one N2 molecule on free-standing monolayer 1H-MoS2 with a vacancy of one Mo and all its six S neighbours
functional: rev-vdW-DF2 on r2SCAN+rVV10 geometries
remark: r2SCAN+rVV10 missed its lab check on the few such cases measured; the empty opening is metastable; one such state, which may not be the lowest
chemisorbed-state energy referenced to the gas phase: -2.29 eV